Simulation summary

* Al₃CuIr₂Y₃ (space group P6̄2m), lattice fixed to that of Y₃Ni₂CuAl₃: r2SCAN meta-GGA nearest-neighbor distance averaged over all atoms 2.700 angstrom, mean Ir-site bond distance (CN = 9) 2.818 angstrom
* AlGa₂PSb₂ (space group Imm2): DFT (PBEsol) arithmetic mean of the Voigt and Reuss shear moduli 34.60 GPa, polycrystalline Young's modulus (Hill) 87.26 GPa, isotropic Poisson ratio (VRH) 0.261, HV (empirical estimate) 5.225 GPa, longitudinal sound velocity vl (polycrystalline) 4.746 km/s